Relaxed structures from a DFT study of IrF2 adsorbed on Ir(100)

They can include metastable forms and reference structures, such as a clean host or a free molecule. Learned potentials proposed many of the starting structures, and made any amorphous part.

A slab (F2Ir81), relaxed in rev-vdW-DF2 with the first 48 atoms held:
83
Lattice="10.9144 0 0 0 10.9144 0 0 0 25" pbc="T T F"
Ir 0 0 6
Ir 2.729 0 6
Ir 5.457 0 6
Ir 8.186 0 6
Ir 0 2.729 6
Ir 2.729 2.729 6
Ir 5.457 2.729 6
Ir 8.186 2.729 6
Ir 0 5.457 6
Ir 2.729 5.457 6
Ir 5.457 5.457 6
Ir 8.186 5.457 6
Ir 0 8.186 6
Ir 2.729 8.186 6
Ir 5.457 8.186 6
Ir 8.186 8.186 6
Ir 1.364 1.364 7.929
Ir 4.093 1.364 7.929
Ir 6.822 1.364 7.929
Ir 9.55 1.364 7.929
Ir 1.364 4.093 7.929
Ir 4.093 4.093 7.929
Ir 6.822 4.093 7.929
Ir 9.55 4.093 7.929
Ir 1.364 6.822 7.929
Ir 4.093 6.822 7.929
Ir 6.822 6.822 7.929
Ir 9.55 6.822 7.929
Ir 1.364 9.55 7.929
Ir 4.093 9.55 7.929
Ir 6.822 9.55 7.929
Ir 9.55 9.55 7.929
Ir 0 0 9.859
Ir 2.729 0 9.859
Ir 5.457 0 9.859
Ir 8.186 0 9.859
Ir 0 2.729 9.859
Ir 2.729 2.729 9.859
Ir 5.457 2.729 9.859
Ir 8.186 2.729 9.859
Ir 0 5.457 9.859
Ir 2.729 5.457 9.859
Ir 5.457 5.457 9.859
Ir 8.186 5.457 9.859
Ir 0 8.186 9.859
Ir 2.729 8.186 9.859
Ir 5.457 8.186 9.859
Ir 8.186 8.186 9.859
Ir 1.363 1.365 11.813
Ir 4.093 1.365 11.821
Ir 6.824 1.364 11.813
Ir 9.551 1.364 11.814
Ir 1.361 4.09 11.809
Ir 4.094 4.092 11.817
Ir 6.826 4.09 11.809
Ir 9.551 4.093 11.814
Ir 1.366 6.822 11.826
Ir 4.093 6.822 11.815
Ir 6.819 6.821 11.825
Ir 9.55 6.822 11.828
Ir 1.36 9.553 11.809
Ir 4.093 9.552 11.817
Ir 6.825 9.553 11.809
Ir 9.55 9.55 11.814
Ir 8.188 0.002 13.637
Ir 10.913 0.002 13.637
Ir 2.723 2.732 13.635
Ir 5.465 2.731 13.636
Ir 8.188 2.726 13.637
Ir 10.913 2.726 13.637
Ir 0.007 5.451 13.635
Ir 8.179 5.45 13.636
Ir 0.006 8.193 13.636
Ir 8.178 8.192 13.636
Ir 2.722 10.912 13.635
Ir 5.464 10.912 13.635
Ir 2.726 5.442 13.709
Ir 5.461 5.442 13.71
Ir 2.726 8.202 13.708
Ir 5.458 8.201 13.709
Ir 4.092 6.816 15.371
F 4.101 5.556 16.825
F 4.085 8.096 16.811

A slab (F2Ir81), relaxed in rev-vdW-DF2 with the first 48 atoms held:
83
Lattice="10.9144 0 0 0 10.9144 0 0 0 25" pbc="T T F"
Ir 0 0 6
Ir 2.729 0 6
Ir 5.457 0 6
Ir 8.186 0 6
Ir 0 2.729 6
Ir 2.729 2.729 6
Ir 5.457 2.729 6
Ir 8.186 2.729 6
Ir 0 5.457 6
Ir 2.729 5.457 6
Ir 5.457 5.457 6
Ir 8.186 5.457 6
Ir 0 8.186 6
Ir 2.729 8.186 6
Ir 5.457 8.186 6
Ir 8.186 8.186 6
Ir 1.364 1.364 7.929
Ir 4.093 1.364 7.929
Ir 6.822 1.364 7.929
Ir 9.55 1.364 7.929
Ir 1.364 4.093 7.929
Ir 4.093 4.093 7.929
Ir 6.822 4.093 7.929
Ir 9.55 4.093 7.929
Ir 1.364 6.822 7.929
Ir 4.093 6.822 7.929
Ir 6.822 6.822 7.929
Ir 9.55 6.822 7.929
Ir 1.364 9.55 7.929
Ir 4.093 9.55 7.929
Ir 6.822 9.55 7.929
Ir 9.55 9.55 7.929
Ir 0 0 9.859
Ir 2.729 0 9.859
Ir 5.457 0 9.859
Ir 8.186 0 9.859
Ir 0 2.729 9.859
Ir 2.729 2.729 9.859
Ir 5.457 2.729 9.859
Ir 8.186 2.729 9.859
Ir 0 5.457 9.859
Ir 2.729 5.457 9.859
Ir 5.457 5.457 9.859
Ir 8.186 5.457 9.859
Ir 0 8.186 9.859
Ir 2.729 8.186 9.859
Ir 5.457 8.186 9.859
Ir 8.186 8.186 9.859
Ir 1.364 1.365 11.813
Ir 4.093 1.364 11.828
Ir 6.822 1.364 11.813
Ir 9.55 1.364 11.814
Ir 1.362 4.09 11.809
Ir 4.093 4.095 11.825
Ir 6.825 4.089 11.808
Ir 9.55 4.092 11.813
Ir 1.363 6.822 11.817
Ir 4.093 6.822 11.815
Ir 6.823 6.821 11.816
Ir 9.55 6.822 11.821
Ir 4.092 9.549 11.825
Ir 1.361 9.554 11.808
Ir 6.824 9.553 11.809
Ir 9.55 9.551 11.813
Ir 8.188 0.002 13.636
Ir 10.912 0.002 13.636
Ir 2.723 2.735 13.635
Ir 5.464 2.735 13.635
Ir 8.188 2.727 13.636
Ir 10.912 2.727 13.636
Ir 0.003 5.451 13.635
Ir 8.183 5.45 13.635
Ir 0.003 8.193 13.635
Ir 8.183 8.192 13.635
Ir 2.722 10.908 13.635
Ir 5.463 10.908 13.635
Ir 2.713 5.454 13.709
Ir 5.472 5.454 13.708
Ir 2.713 8.189 13.709
Ir 5.473 8.189 13.709
Ir 4.093 6.822 15.371
F 2.821 6.819 16.817
F 5.364 6.825 16.818

A slab (F2Ir81), relaxed in rev-vdW-DF2 with the first 48 atoms held:
83
Lattice="10.9144 0 0 0 10.9144 0 0 0 25" pbc="T T F"
Ir 0 0 6
Ir 2.729 0 6
Ir 5.457 0 6
Ir 8.186 0 6
Ir 0 2.729 6
Ir 2.729 2.729 6
Ir 5.457 2.729 6
Ir 8.186 2.729 6
Ir 0 5.457 6
Ir 2.729 5.457 6
Ir 5.457 5.457 6
Ir 8.186 5.457 6
Ir 0 8.186 6
Ir 2.729 8.186 6
Ir 5.457 8.186 6
Ir 8.186 8.186 6
Ir 1.364 1.364 7.929
Ir 4.093 1.364 7.929
Ir 6.822 1.364 7.929
Ir 9.55 1.364 7.929
Ir 1.364 4.093 7.929
Ir 4.093 4.093 7.929
Ir 6.822 4.093 7.929
Ir 9.55 4.093 7.929
Ir 1.364 6.822 7.929
Ir 4.093 6.822 7.929
Ir 6.822 6.822 7.929
Ir 9.55 6.822 7.929
Ir 1.364 9.55 7.929
Ir 4.093 9.55 7.929
Ir 6.822 9.55 7.929
Ir 9.55 9.55 7.929
Ir 0 0 9.859
Ir 2.729 0 9.859
Ir 5.457 0 9.859
Ir 8.186 0 9.859
Ir 0 2.729 9.859
Ir 2.729 2.729 9.859
Ir 5.457 2.729 9.859
Ir 8.186 2.729 9.859
Ir 0 5.457 9.859
Ir 2.729 5.457 9.859
Ir 5.457 5.457 9.859
Ir 8.186 5.457 9.859
Ir 0 8.186 9.859
Ir 2.729 8.186 9.859
Ir 5.457 8.186 9.859
Ir 8.186 8.186 9.859
Ir 1.371 1.36 11.81
Ir 4.096 1.366 11.808
Ir 6.817 1.366 11.803
Ir 9.55 1.361 11.805
Ir 1.356 4.095 11.831
Ir 4.087 4.094 11.814
Ir 6.835 4.1 11.825
Ir 9.554 4.098 11.842
Ir 1.354 6.814 11.823
Ir 4.098 6.826 11.808
Ir 6.833 6.812 11.83
Ir 9.546 6.822 11.833
Ir 4.091 9.548 11.812
Ir 6.82 9.55 11.802
Ir 9.559 9.542 11.819
Ir 1.371 9.556 11.804
Ir 2.737 0.002 13.631
Ir 5.464 0.005 13.632
Ir 8.183 0.002 13.631
Ir 0 2.699 13.633
Ir 2.737 2.718 13.636
Ir 5.457 2.722 13.636
Ir 8.177 2.697 13.63
Ir 5.429 5.455 13.637
Ir 5.458 8.198 13.632
Ir 8.177 8.211 13.632
Ir 10.912 10.908 13.631
Ir 0.066 5.423 13.748
Ir 2.756 5.439 13.701
Ir 8.088 5.457 13.697
Ir 2.764 8.224 13.707
Ir 10.907 8.198 13.711
F 9.424 5.382 15.301
Ir 1.448 6.902 15.359
F 1.51 6.968 17.222

A slab (F2Ir81), relaxed in rev-vdW-DF2 with the first 48 atoms held:
83
Lattice="10.9144 0 0 0 10.9144 0 0 0 25" pbc="T T F"
Ir 0 0 6
Ir 2.729 0 6
Ir 5.457 0 6
Ir 8.186 0 6
Ir 0 2.729 6
Ir 2.729 2.729 6
Ir 5.457 2.729 6
Ir 8.186 2.729 6
Ir 0 5.457 6
Ir 2.729 5.457 6
Ir 5.457 5.457 6
Ir 8.186 5.457 6
Ir 0 8.186 6
Ir 2.729 8.186 6
Ir 5.457 8.186 6
Ir 8.186 8.186 6
Ir 1.364 1.364 7.929
Ir 4.093 1.364 7.929
Ir 6.822 1.364 7.929
Ir 9.55 1.364 7.929
Ir 1.364 4.093 7.929
Ir 4.093 4.093 7.929
Ir 6.822 4.093 7.929
Ir 9.55 4.093 7.929
Ir 1.364 6.822 7.929
Ir 4.093 6.822 7.929
Ir 6.822 6.822 7.929
Ir 9.55 6.822 7.929
Ir 1.364 9.55 7.929
Ir 4.093 9.55 7.929
Ir 6.822 9.55 7.929
Ir 9.55 9.55 7.929
Ir 0 0 9.859
Ir 2.729 0 9.859
Ir 5.457 0 9.859
Ir 8.186 0 9.859
Ir 0 2.729 9.859
Ir 2.729 2.729 9.859
Ir 5.457 2.729 9.859
Ir 8.186 2.729 9.859
Ir 0 5.457 9.859
Ir 2.729 5.457 9.859
Ir 5.457 5.457 9.859
Ir 8.186 5.457 9.859
Ir 0 8.186 9.859
Ir 2.729 8.186 9.859
Ir 5.457 8.186 9.859
Ir 8.186 8.186 9.859
Ir 1.368 1.367 11.809
Ir 4.093 1.364 11.814
Ir 6.818 1.367 11.81
Ir 9.55 1.365 11.817
Ir 1.365 4.093 11.814
Ir 4.093 4.093 11.814
Ir 6.82 4.093 11.813
Ir 9.55 4.093 11.821
Ir 1.367 6.819 11.809
Ir 4.093 6.821 11.814
Ir 6.818 6.819 11.81
Ir 9.549 6.82 11.817
Ir 6.824 9.549 11.825
Ir 9.55 9.55 11.815
Ir 1.363 9.55 11.825
Ir 4.093 9.55 11.828
Ir 2.722 0.007 13.635
Ir 5.465 0.006 13.636
Ir 0.007 2.726 13.635
Ir 2.731 2.731 13.637
Ir 5.455 2.731 13.637
Ir 8.18 2.726 13.635
Ir 0.006 5.46 13.635
Ir 2.73 5.455 13.637
Ir 5.455 5.455 13.637
Ir 8.179 5.459 13.636
Ir 2.722 8.18 13.635
Ir 5.464 8.18 13.636
Ir 0.003 0.015 13.709
Ir 8.184 0.014 13.709
Ir 0.003 8.171 13.709
Ir 8.183 8.171 13.71
Ir 9.551 9.549 15.372
F 9.552 8.281 16.821
F 9.549 10.82 16.817

A slab (F2Ir81), relaxed in rev-vdW-DF2 with the first 48 atoms held:
83
Lattice="10.9144 0 0 0 10.9144 0 0 0 25" pbc="T T F"
Ir 0 0 6
Ir 2.729 0 6
Ir 5.457 0 6
Ir 8.186 0 6
Ir 0 2.729 6
Ir 2.729 2.729 6
Ir 5.457 2.729 6
Ir 8.186 2.729 6
Ir 0 5.457 6
Ir 2.729 5.457 6
Ir 5.457 5.457 6
Ir 8.186 5.457 6
Ir 0 8.186 6
Ir 2.729 8.186 6
Ir 5.457 8.186 6
Ir 8.186 8.186 6
Ir 1.364 1.364 7.929
Ir 4.093 1.364 7.929
Ir 6.822 1.364 7.929
Ir 9.55 1.364 7.929
Ir 1.364 4.093 7.929
Ir 4.093 4.093 7.929
Ir 6.822 4.093 7.929
Ir 9.55 4.093 7.929
Ir 1.364 6.822 7.929
Ir 4.093 6.822 7.929
Ir 6.822 6.822 7.929
Ir 9.55 6.822 7.929
Ir 1.364 9.55 7.929
Ir 4.093 9.55 7.929
Ir 6.822 9.55 7.929
Ir 9.55 9.55 7.929
Ir 0 0 9.859
Ir 2.729 0 9.859
Ir 5.457 0 9.859
Ir 8.186 0 9.859
Ir 0 2.729 9.859
Ir 2.729 2.729 9.859
Ir 5.457 2.729 9.859
Ir 8.186 2.729 9.859
Ir 0 5.457 9.859
Ir 2.729 5.457 9.859
Ir 5.457 5.457 9.859
Ir 8.186 5.457 9.859
Ir 0 8.186 9.859
Ir 2.729 8.186 9.859
Ir 5.457 8.186 9.859
Ir 8.186 8.186 9.859
Ir 1.366 1.372 11.814
Ir 4.097 1.361 11.808
Ir 6.819 1.367 11.812
Ir 9.551 1.363 11.807
Ir 1.367 4.103 11.832
Ir 4.085 4.105 11.823
Ir 6.827 4.087 11.803
Ir 9.546 4.087 11.81
Ir 1.369 6.819 11.842
Ir 4.093 6.827 11.832
Ir 6.813 6.813 11.819
Ir 9.547 6.822 11.804
Ir 1.371 9.538 11.825
Ir 4.082 9.539 11.83
Ir 6.821 9.553 11.801
Ir 9.552 9.556 11.802
Ir 2.726 0.03 13.636
Ir 5.469 0.001 13.632
Ir 10.907 0.002 13.636
Ir 8.187 2.721 13.63
Ir 10.903 2.721 13.636
Ir 8.179 5.461 13.631
Ir 10.884 5.458 13.633
Ir 5.483 8.196 13.632
Ir 8.187 8.19 13.63
Ir 10.882 8.197 13.631
Ir 8.19 10.909 13.631
Ir 2.71 2.702 13.702
Ir 5.496 2.694 13.708
Ir 2.695 5.392 13.749
Ir 5.469 5.467 13.71
Ir 2.728 8.284 13.697
F 2.647 6.949 15.302
Ir 4.177 4.009 15.36
F 4.249 3.946 17.222

A slab (F2Ir81), relaxed in rev-vdW-DF2 with the first 48 atoms held:
83
Lattice="10.9144 0 0 0 10.9144 0 0 0 25" pbc="T T F"
Ir 0 0 6
Ir 2.729 0 6
Ir 5.457 0 6
Ir 8.186 0 6
Ir 0 2.729 6
Ir 2.729 2.729 6
Ir 5.457 2.729 6
Ir 8.186 2.729 6
Ir 0 5.457 6
Ir 2.729 5.457 6
Ir 5.457 5.457 6
Ir 8.186 5.457 6
Ir 0 8.186 6
Ir 2.729 8.186 6
Ir 5.457 8.186 6
Ir 8.186 8.186 6
Ir 1.364 1.364 7.929
Ir 4.093 1.364 7.929
Ir 6.822 1.364 7.929
Ir 9.55 1.364 7.929
Ir 1.364 4.093 7.929
Ir 4.093 4.093 7.929
Ir 6.822 4.093 7.929
Ir 9.55 4.093 7.929
Ir 1.364 6.822 7.929
Ir 4.093 6.822 7.929
Ir 6.822 6.822 7.929
Ir 9.55 6.822 7.929
Ir 1.364 9.55 7.929
Ir 4.093 9.55 7.929
Ir 6.822 9.55 7.929
Ir 9.55 9.55 7.929
Ir 0 0 9.859
Ir 2.729 0 9.859
Ir 5.457 0 9.859
Ir 8.186 0 9.859
Ir 0 2.729 9.859
Ir 2.729 2.729 9.859
Ir 5.457 2.729 9.859
Ir 8.186 2.729 9.859
Ir 0 5.457 9.859
Ir 2.729 5.457 9.859
Ir 5.457 5.457 9.859
Ir 8.186 5.457 9.859
Ir 0 8.186 9.859
Ir 2.729 8.186 9.859
Ir 5.457 8.186 9.859
Ir 8.186 8.186 9.859
Ir 1.36 1.364 11.803
Ir 4.093 1.368 11.804
Ir 6.829 1.37 11.81
Ir 9.553 1.364 11.808
Ir 1.363 4.094 11.802
Ir 4.102 4.103 11.819
Ir 6.828 4.088 11.804
Ir 9.549 4.096 11.812
Ir 1.377 6.833 11.831
Ir 4.088 6.822 11.833
Ir 6.811 6.83 11.823
Ir 9.555 6.818 11.809
Ir 1.377 9.544 11.825
Ir 4.097 9.546 11.842
Ir 6.813 9.549 11.83
Ir 9.544 9.55 11.814
Ir -0.001 0.008 13.636
Ir 2.72 0.033 13.63
Ir 5.457 0.032 13.633
Ir 8.194 0.012 13.635
Ir 0.007 2.725 13.632
Ir 2.726 2.728 13.631
Ir 5.455 2.736 13.631
Ir 8.194 2.728 13.631
Ir 0.001 5.446 13.632
Ir 2.72 5.433 13.633
Ir 10.887 8.19 13.637
Ir 5.45 5.446 13.711
Ir 8.221 5.421 13.708
Ir 2.633 8.189 13.696
Ir 5.523 8.223 13.747
Ir 8.215 8.206 13.7
F 3.967 8.27 15.301
Ir 6.903 6.745 15.359
F 6.953 6.688 17.222
